Calculated properties

[SCAN] CoNi4Al2Si3 [Amm2, orthorhombic] (remark: doubtful: it includes the strain energy of another functional's geometry): energy of mixing from CoNi4Al5 and CoNi4Si5 in the Cmmm structure = -41.13 meV/atom